DFT results

formula; system; functional; remark; result
CHNH₂_ads → CNH₂_ads + H_ads on silicon-terminated TiSi₂(111) with the C54 structure; -; harmonic transition-state theory on r2SCAN+rVV10//rev-vdW-DF2; the same calculation in rev-vdW-DF2 missed its lab check on barriers; "log10 of the forward rate constant in s⁻¹ (200 °C) 5.3; log10 of the forward rate constant in s⁻¹ (300 °C) 6.8; log10 of the forward rate constant in s⁻¹ (400 °C) 7.8; log10 of the backward rate constant in s⁻¹ (300 °C, per site at unit coverages) 8.9"
solution-phase equilibrium NH₂OH + [Cd(H₂O)₇]²⁺ ⇌ [Cd(NH₂OH)(H₂O)₅]²⁺ + 2 H₂O (solvent: water); ligand, in any protonation state: hydroxylamine; ωB97M-V/C-PCM//B3LYP-D4 with no outer waters; the same calculation in ωB97M-V/SMD missed its lab check; log10 of the binding constant at 25 °C 2.3
zinc blende Al0.75Sc0.25N with Gd on 2.08% of the cation sites; stress-free, one quasi-random Al35Sc12GdN48 cell; HSE06 on r2SCAN+rVV10 geometries; not checked against measurements; energy relative to the wurtzite phase 111.7 meV per formula unit
reaction AlH3(N(CH3)3)* → AlH3* + N(CH3)3* on Al-terminated θ-CuAl2(001) precovered with 1.1 dmap per nm²; 1.83 nm² cell, dmap: 1-dimethylamino-2-propoxide; rev-vdW-DF2; "this method missed its lab check on clean surfaces' barriers; the surface itself rearranges; no saddle was found on the path"; "energy of the proposed path's top above the adsorbed reactant 0.62 eV; energy of the proposed path's top relative to the gas-phase reactant -0.99 eV"